First-principles data

Mg2Ni3Cu (R-3m); r2SCAN; width of hyperbolic range: 0.00 eV; mean interband ε2 from 800 to 2500 nm: 37
CaAuGaAl (Cmc21); r2SCAN; width of hyperbolic range: 0.00 eV; mean interband ε2 from 800 to 2500 nm: 25
AgTi3S6 (silver titanium sulfide) (P-31c, #163); r2SCAN; width of hyperbolic range: 0.09 eV; mean interband ε2 from 800 to 2500 nm: 6.0
La-Rh-Au compound La4Rh2Au (I-42d, #122); r2SCAN; width of hyperbolic range: 0.00 eV; mean interband ε2 from 800 to 2500 nm: 41
Sr-Zn-Al compound Sr2Zn3Al (Cm, #8); r2SCAN; width of hyperbolic range: 0.00 eV; mean interband ε2 from 800 to 2500 nm: 38
Ca-Pt-In compound Ca2PtIn (Amm2, #38); r2SCAN; width of hyperbolic range: 0.00 eV; mean interband ε2 from 800 to 2500 nm: 31
Fe-Co compound Fe7Co2 (P-3m1, #164); r2SCAN; width of hyperbolic range: 0.00 eV; mean interband ε2 from 800 to 2500 nm: 27
Pt-Ga-Sn compound Pt2GaSn (Pnma, #62); r2SCAN; width of hyperbolic range: 0.00 eV; mean interband ε2 from 800 to 2500 nm: 30